Calculated properties

* Cs2TaOBrCl4 (space group I4mm, tetragonal): WC calculated VBM–CBM gap 2.0 eV
* GaAl2P2Sb (space group I-4m2, tetragonal), external pressure of 1 GPa: PBEsol calculated VBM–CBM gap 0.9 eV
* ordered Sc0.5Ga0.5N (space group P2/m, monoclinic), fixed ScAlN2 cell: HSE06 calculated VBM–CBM gap 2.4 eV
* PbSnSSe (space group R3m), at 1.5 GPa: HSE06 calculated VBM–CBM gap 0.2 eV
* LaFBr2 (space group P63/mmc, hexagonal): PBEsol+D3 calculated VBM–CBM gap 3.5 eV
* RaBa2Se3 (space group P-3m1, trigonal): PBEsol (remark: doubtful: it relaxed to a cell whose proportions differ from the given one's by over 8%) calculated VBM–CBM gap 1.9 eV
* GaAsSiTe (space group P3m1), on the lattice of GaAsSiSe: evGW@r2SCAN calculated VBM–CBM gap 0.5 eV
* ZrNbAs (space group I4/mmm, tetragonal): PBEsol calculated VBM–CBM gap 0.0 eV
* Mg5ZnO6 (space group P-6m2), +2% biaxial strain in the (11-20) plane: TASK calculated VBM–CBM gap 4.4 eV
* RuW2C2N (space group Amm2, orthorhombic): HSE06 calculated VBM–CBM gap 0.0 eV
* LaNi4Cu (space group F-43m, cubic): HISS calculated VBM–CBM gap 0.0 eV; vs experiment: LaNi4Cu (Haucke compound, P6/mmm): band gap = 0 eV (a metal, no gap)
* Li2TlAsBr6 (space group R-3, rhombohedral): RS-DDH calculated VBM–CBM gap 3.7 eV